Computed values

[r²SCAN+rVV10] Ir (111) (Fm-3m)/GeO₂ (100) (P4₂/mnm): shortest distance across the interface = 2.02 angstrom, interface dipole Δ = -0.916 eV
[r²SCAN+rVV10] Sc₂O₂S (0001) (P6₃/mmc)/4H SiC (10-10), coincidence cell 3: work of separation = 1.94 J m⁻², shortest distance across the interface = 1.65 angstrom, interface dipole Δ = -1.11 eV
[r²SCAN+rVV10 with HSE06 band edges] RbF (100) (Fm-3m)/SrP (10-10) (P-62m) heterointerface: valence band discontinuity ΔEv (positive if higher in RbF) = -6.59 eV, conduction band discontinuity ΔEc (positive if higher in RbF) = 0.0119 eV
[r²SCAN+rVV10] Fm-3m VH2(111) on Fm-3m SrS(100): shortest distance across the interface = 2.58 angstrom, interface dipole Δ = 1.26 eV
[r2SCAN meta-GGA] hexagonal Hf₄Ta₂AlC₅ (P-62m, hexagonal): shear modulus = 177 GPa, Young's modulus of elasticity = 421 GPa
[r2SCAN meta-GGA] SrGe/Ge (001) Schottky junction: areal energy density of the interface = 0.326 J m⁻²
[r²SCAN+rVV10] P-6m2 NbN(10-11) on Fm-3m Li2Se(111), fit 4: shortest distance across the interface = 2.04 angstrom, interface dipole Δ = 2.13 eV
[r²SCAN+rVV10] YGe₃ (001) (Cmcm)/NaBr (100) (Fm-3m): shortest distance across the interface = 2.90 angstrom, interface dipole Δ = 0.557 eV
[r²SCAN+rVV10 with HSE06 band edges] vertical HfS₂/PtS₂ heterostructure of monolayers: conduction band discontinuity ΔEc (positive if higher in HfS₂) = -0.580 eV
[r²SCAN+rVV10] orthorhombic V₃CAs (Cmcm, orthorhombic), partner: GaN(10-10): r2SCAN+rVV10 work of adhesion to GaN(10−10) = 3.36 J m⁻², wetting ratio Wad/2γ with GaN(10−10) (r²SCAN+rVV10) = 0.76
[r²SCAN+rVV10 with HSE06 band edges] NbP (103) (I4₁md) contact to CaF₂ (111) (Fm-3m) (remark: this method failed a lab check: a barrier's change between two metals on one substrate): n-type Schottky barrier = 3.57 eV, p-type Schottky barrier = 5.92 eV
[r2SCAN meta-GGA] orthorhombic Ti₁₁MoRe₂Os₂B₁₆ (Pmm2, orthorhombic): magnetic moment = 0.00 μB per atom
[r²SCAN+rVV10 with HSE06 band edges] W (111) (Pm-3n) contact to YVO₄ (100) (I4₁/amd) (remark: this method failed a lab check: a barrier's change between two metals on one substrate): n-type Schottky barrier = 0.409 eV, p-type Schottky barrier = 4.04 eV
[r²SCAN+rVV10] Ti (0001) (P6₃/mmc)/TaN (10-11) (P-6m2), coincidence cell 2: work of separation = 4.48 J m⁻², shortest distance across the interface = 2.24 angstrom, ΔΦ (Ti relative to TaN) = 0.414 eV
[r²SCAN+rVV10] CaF₂ (111) (Fm-3m)/MgAl₂Se₄ (0001) (R-3m): work of separation = 0.337 J m⁻², shortest distance across the interface = 3.30 angstrom, interface dipole Δ = 0.278 eV
[r²SCAN+rVV10 with HSE06 band edges] R-3m Ti8C5(0001) on Pmc21 AlGaN2(010) [wurtzite (10-10)] (remark: this method failed a lab check: a barrier's change between two metals on one substrate): n-type Schottky barrier = 1.69 eV, p-type Schottky barrier = 2.70 eV